Calculated properties

- β-Si₃N₄(0001) with 6.0 NH₂/nm² and 6.0 NH/nm², band of the wag of NH2 bonded to Hf and Si (the lower in wavenumber of 2 such; one mode per cell) at the reacting site after the step N-H* + N-Hf(NH2)3* → (N)2Hf(NH2)2* + NH3 (earlier: HfCl4 binds at N-H and loses Cl as HCl, then NH3 replaces the grafted group's Cl with NH2, releasing HCl (three times)), 1.5 nm² cell: rev-vdW-DF2 (remark: such values missed their lab check in r2SCAN+rVV10; the product may have lower forms; less sure, as it couples to atoms that were held) harmonic vibrational wavenumber ν̃ 727 cm^-1
- Pbca-ZrO₂ (antipolar orthorhombic polymorph), clamped to the polar phase's (101) plane at +2% biaxial strain, in its own lowest orientation: DFT (LDA) (remark: not checked against measurements) computed E_g 3.71 eV
- Mg in place of one Si atom 5.1 Å below the Si-terminated C49-TiSi2(021) surface, axes a < c < b: RPBE on rescaled rev-vdW-DF2 geometries (remark: the same calculation in rev-vdW-DF2 missed its lab check on pure metals; the real surface would probably be partly covered by its own adatoms) E_sub (Mg replacing Si, solid Mg and Si as references) 1.14 eV
- HEtCp molecule adsorbed on the (100) surface of rhodium, EtCpH: 1-ethylcyclopentadiene: r2SCAN+rVV10//rev-vdW-DF2 (remark: the same calculation in rev-vdW-DF2 missed its lab check on binding energies) harmonic Gibbs free energy of adsorption at 10 Pa and 200 °C -1.72 eV, harmonic Gibbs free energy of adsorption at 10 Pa and 300 °C -1.42 eV, harmonic Gibbs free energy of adsorption at 10 Pa and 400 °C -1.13 eV
- Sn-substituted Pbca Hf₀.₅Zr₀.₅O₂ (antipolar orthorhombic), Sn/(all cations) = 6.25%, clamped to the polar phase's (001) plane at 0% biaxial strain, in its own lowest orientation, one quasi-random Hf15Zr15Sn2O64 cell: r2SCAN+rVV10 average QTAIM atomic charge of Sn 2.60 e, average QTAIM atomic charge of Hf 2.73 e, average QTAIM atomic charge of Zr 2.69 e, average QTAIM atomic charge of O -1.35 e
- monoclinic gallium sesquioxide, complex of a beryllium substitutional on gallium and an iron substitutional on gallium, in its lowest form at each charge: DFT (r2SCAN) (remark: the supercell may bias an open shell's anisotropy; not checked against measurements) linear strain dependence of the formation energy under in-plane biaxial tension on (001), defect charge -1, Fermi level pinned at the valence band edge 73 meV/%, dE^f/dε under [100] uniaxial tension, charge state -1, E_F = E_V 0 meV/%
- monolayer of WSe2, one impact of a neutral 25 eV Ar atom, incident along the normal, on a line that passes 1.12 Å from Se at the top and 1.16 Å from W 1.7 Å below the top, slab at 0 K: r2SCAN molecular dynamics (remark: not checked against measurements; one trajectory, not a mean) number of broken bonds remaining in the slab 0.00
- 4H-carborundum, cadmium substitutional on silicon, 4H polytype, hexagonal (h) Si site, charge +1, 3 unpaired electrons: DFT (r2SCAN) distance of the cadmium atom from its nominal lattice position 0.00 Å
- bare surface of noncrystalline Al₂O₃, etch step CF3I(g) → CF3 (on 1 O) + I (on 1 Al), with the surface's O-Al and O-Al formed, and O-Al parted (CF3I breaking its C-I bond), 1.11 nm² cell: rev-vdW-DF2//r2SCAN+rVV10 (remark: not checked against measurements; one patch of a glass that a learned potential made) activation energy E_a with respect to the adsorbed reactant state 1.28 eV, ΔE‡ measured from the separated reactants 0.77 eV, reverse barrier 2.38 eV
- clean (110) surface of Ta, reaction AlHMe2 → AlMe2* + H* (dissociative adsorption), 1.23 nm² cell: r2SCAN+rVV10 (remark: this method missed its lab check on barriers; no saddle was found) activation barrier relative to the start of the reaction pathway 0.00 eV
- amorphous In-Ga mixed oxide with a molar In-to-Ga ratio of 2:1, In atom (bonded to 6 O at 2.02 to 2.27 Å), defect-free, quenched sample 6: LAK on r2SCAN geometries (remark: such values missed their lab check, which had only other elements; a learned potential made the glass) ¹¹⁵In quadrupolar coupling constant C_Q -208 MHz
- AlH₃(N(CH₃)₃) adsorbed on Al/Rh-terminated RhAl(110) precovered with 3.0 PF₃ per nm², 1.01 nm² cell: rev-vdW-DF2 longest aluminum-hydrogen bond length in the adsorbate 1.93 Å
- hydroxylated α-cristobalite SiO₂(101) (single silanols, 4.9 OH/nm²), band of the free O-H stretch of hydrogen-bonded OH2 bonded to Y (one mode per cell) at the reacting site before the step Y-O-H* + HfCl4 → Y-O-HfCl3* + HCl (earlier: YCp3 binds at O-H and loses Cp as CpH, then H2O replaces the grafted group's Cp with OH, releasing CpH (twice)), 1.6 nm² cell: rev-vdW-DF2 (remark: not checked against measurements; one OH had gained or lost an atom beforehand, which the equation doesn't show) I_IR per cell (E ⊥ surface) 45 km/mol
- (0001) surface of GaN with an F : top-Ga ratio of 3 : 4, reaction Ga* + F* + HI(g) → GaI* + HF(g) at a top Ga atom (originally bonded to 3 N and 3 F), 1.40 nm² cell: r2SCAN+rVV10 (remark: not checked against measurements; the polar slab has an unscreened field) reaction energy for uptake of the ligand -0.87 eV
- reaction MoH2Cp2* → MoHCp2* + H* on Mo(110): harmonic transition-state theory on optB88-vdW//rev-vdW-DF2 (remark: the same calculation in rev-vdW-DF2 missed its lab check on barriers; it probably has a faster way to split) base-10 logarithm of the reactive sticking coefficient at 300 °C 0.0
- amorphous Ga-Zn mixed oxide with a molar Ga-to-Zn ratio of 1:5, O atom (bonded to 2 Ga and 1 Zn; to 2 Ga and 2 Zn without the defect; 3.85 Å from the defect) at interstitial H (charge -1; as a hydroxyl; nearest metals Zn at 2.3 Å, Zn at 2.5 Å, Zn at 2.8 Å, Zn at 3.0 Å and Zn at 3.4 Å): DFT (r2SCAN) (remark: such values missed their lab check; a learned potential made the glass; metals trap two of the electrons, and in HSE06 such forms are almost never as stable as charge +1; includes a lasting rearrangement of the glass) ¹⁷O NMR quadrupolar coupling parameter C_Q 4.35 MHz, electric field gradient asymmetry parameter 0.32
- gas-phase ligand exchange between HfHI₃ and SiH₄ to form HfH₂I₂ and SiH₃I: transition-state theory with Eckart tunneling on ωB97M-V//ωB97X-D3(BJ) (remark: not checked against measurements) base-10 logarithm of the limiting high-pressure rate constant k_∞ in cm³ molecule⁻¹ s⁻¹ at 100 °C -26.9, base-10 logarithm of the limiting high-pressure rate constant k_∞ in cm³ molecule⁻¹ s⁻¹ at 200 °C -24.1, base-10 logarithm of the limiting high-pressure rate constant k_∞ in cm³ molecule⁻¹ s⁻¹ at 300 °C -22.3, base-10 logarithm of the limiting high-pressure rate constant k_∞ in cm³ molecule⁻¹ s⁻¹ at 400 °C -21.0
- 2H-aluminium nitride, complex of a titanium substitutional on aluminum and an interstitial hydrogen atom, charge -2, spin 1, about Cs symmetry, nucleus: H with 1 Ti at 1.76 Å and 2 Al at 1.78 Å, part of the defect, 1.76 Å from the atom with the most spin: hybrid DFT (HSE06) ¹H A-tensor principal component of least magnitude 1.71 MHz, ¹H principal hyperfine coupling constant (intermediate in magnitude) -26.5 MHz, largest-magnitude principal value of the ¹H hyperfine tensor -26.5 MHz
- non-crystalline InGaZnO₄, O atom (neighbours Ga at 1.83 Å (which has 3 O), Ga at 1.87 Å (4 O), Zn at 2.12 Å (4 O); 2.51 Å from the defect) at an O vacancy holding one H (charge 0; as H on metal; the missing O was bonded to 1 In, 1 Ga and 2 Zn; nearest metals Zn at 2.0 Å, Zn at 2.0 Å, Ga at 2.5 Å, In at 2.6 Å and Ga at 3.3 Å): DFT (r2SCAN) (remark: a learned potential made the glass; this form is never the stable one in HSE06) N_s↑ − N_s↓ in the atom's PAW sphere 0.007 electrons, p-orbital spin population in the atom's PAW sphere 0.084 electrons
- amorphous In-Zn mixed oxide with a molar In-to-Zn ratio of 5:1, In atom (bonded to 6 O; 3.09 Å from the defect) at interstitial H (charge -1; as a hydroxyl; nearest metals Zn at 2.5 Å, In at 2.6 Å, In at 2.6 Å, In at 2.7 Å and In at 3.1 Å): DFT (r2SCAN) (remark: not checked against measurements; a learned potential made the glass; it may ionize in a larger cell; metals trap two of the electrons, and in HSE06 such forms are almost never as stable as charge +1; includes a lasting rearrangement of the glass; without the cell's charged background, about 0.2 eV higher per unit of positive charge; with the core hole its sign may differ) In 1s binding energy shift in the initial-state approximation, relative to the In mean in the pristine film 0.42 eV, initial-state ΔBE(In 1s) vs. the same atom without the defect 0.03 eV
- amorphous In-Zn oxide (In:Zn = 1:2), O atom (bonded to 2 In and 2 Zn; 3.95 Å from the defect) at an O vacancy holding one H (charge +1; as H on metal; the missing O was bonded to 3 In and 2 Zn; nearest metals Zn at 1.9 Å, In at 2.1 Å, In at 2.5 Å, In at 2.7 Å and Zn at 2.7 Å): DFT (r2SCAN) (remark: such values missed their lab check; a learned potential made the glass) ¹⁷O NMR quadrupolar coupling parameter C_Q -3.31 MHz, electric field gradient asymmetry parameter 0.73
- a-HfO₂/1L-WS₂ heterostructure, Hf atom (bonded to 1 F at 1.91 Å and 6 O at 2.00 to 2.70 Å; bonded to the added F; 3.2 Å into the amorphous HfO2 from the interface) at an O dangling bond (backed by one Hf) with F in place of the O (charge 0; 1.5 Å into the amorphous HfO2 from the interface) in a stack: HSE06 on HSE06+D3(BJ) geometries (remark: one small model of the interface) ground-state IAO charge of Hf 1.64 e
- CHC(O)CCHCHC on Pt(111): rev-vdW-DF2 shortest C–Pt bond length between adsorbate and surface 1.97 Å, length of the longest C-C bond within the adsorbed species 1.50 Å, C-O bond length of the adsorbed species 1.22 Å
- reaction of In(CH₃)₂F with HF to form In(CH₃)F₂ and CH₄ in the gas phase: ωB97M-V//ωB97X-D3(BJ) Eckart κ(T) for the highest transition state at T = 100 °C 2.1, Eckart κ(T) for the highest transition state at T = 200 °C 1.6, Eckart κ(T) for the highest transition state at T = 300 °C 1.4, Eckart κ(T) for the highest transition state at T = 400 °C 1.3
- ZnO (P63mc) with Ge on 2.78% of the Zn sites (1.2×10²¹ cm⁻³), periodic array of neutral dopants, at the undoped r2SCAN lattice, site symmetry 3m, no spin-orbit coupling: TASK on r2SCAN geometries (remark: the same calculation in HSE06 missed its lab check; another form is close in energy, and other methods may prefer it) computed doping-induced band gap change between the host-like band edges -0.266 eV
- gaseous Mo(CO)5(CNMe), name: pentacarbonyl(methyl isocyanide)molybdenum: G0W0@ωB97X-D3(BJ)//ωB97X-D3(BJ) (remark: not checked against measurements) E_B of occupied level 1 (numbered from the HOMO, degenerate levels grouped) 7.5 eV, E_B of occupied level 2 (numbered from the HOMO, degenerate levels grouped) 7.7 eV, E_B of occupied level 3 (numbered from the HOMO, degenerate levels grouped) 12.9 eV, E_B of occupied level 4 (numbered from the HOMO, degenerate levels grouped) 13.0 eV, E_B of occupied level 5 (numbered from the HOMO, degenerate levels grouped) 13.5 eV, E_B of occupied level 6 (numbered from the HOMO, degenerate levels grouped) 14.5 eV
- hydroxylated bixbyite In₂O₃(111) with 3.4 bridging OH/nm², reaction OH* + NH3 → NH2* + H2O (surface group's replacement), 1.78 nm² cell: r2SCAN+rVV10 formed In-N bond length in the final state (FS) 2.31 Å
- m-hafnium(IV) oxide, complex of an indium substitutional on hafnium and an indium substitutional on hafnium, charge -1, spin 1/2, about C1 symmetry, nucleus: In with 7 O at 2.11 to 2.31 Å, part of the defect, 2.19 Å from the atom with the most spin, mean of 2 alike: hybrid DFT (HSE06) (remark: this charge is never the stable one) ¹¹⁵In nuclear quadrupole coupling constant 104 MHz, asymmetry parameter η 0.46, Voronoi spin population of the atom -0.004 electrons, N_s↑ − N_s↓ in the atom's PAW sphere -0.003 electrons, p-orbital spin population in the atom's PAW sphere -0.004 electrons
- N site occupied by C in a stack of amorphous HfO₂ between two TiN(001) contacts with an extra 5.2 O per nm², in the electrode's outer plane at interface 1, at a site bonded to 1 Hf + 5 Ti, 8.6×10¹³ per cm²: DFT (PBEsol) (remark: one site in one model) net Bader charge of the C atom -1.70 e
- AlN with 6.25% cation-site Hf doping compensated by 2.08% cation-site vacancies in the layered-hexagonal (h-BN-type) phase, layers held planar, clamped to the wurtzite phase's (0001) plane at -3% biaxial strain, one quasi-random Al44Hf3N48 cell: r2SCAN+rVV10 (remark: not checked against measurements) a-axis length 3.044 Å, lattice parameter c 4.702 Å
- HfZrO4 (Pc), C on O's site next to W on Hf's site, polar orthorhombic phase, Hf and Zr in alternate (001) planes, charge -1, spin 1/2, on the O site with 1 Hf and 2 Zr at a mean 2.11 Å, about C1 symmetry, nucleus: Zr with 6 O at 2.05 to 2.25 Å and 1 C at 2.22 Å, 3.17 Å from the atom with the most spin: hybrid DFT (HSE06) (remark: not checked against measurements) e²qQ/h (⁹¹Zr) 31.9 MHz, asymmetry parameter η 0.71
- Ni₂Al₃ (P-3m1), lanthanum diffusion by exchange with a vacancy, on Ni's site, paired with a vacancy of Ni, rich limits set by the pure elements or spontaneous vacancies, ignoring other compounds: RPBE on r2SCAN geometries (remark: the same calculation in r2SCAN missed its lab check; an upper bound; diffusion in real samples may be far faster) activation energy of diffusion with equilibrium vacancies, Ni-rich 3.72 eV, activation energy of diffusion with equilibrium vacancies, Al-rich 2.23 eV